{"compound": "SnGeSSe3", "space_group": "Pm", "method": "HLE17", "calculated band gap [eV]": 0.47}
{"compound": "Cs2PbBrI3", "space_group": "Immm", "method": "LDA", "calculated band gap [eV]": 1.79}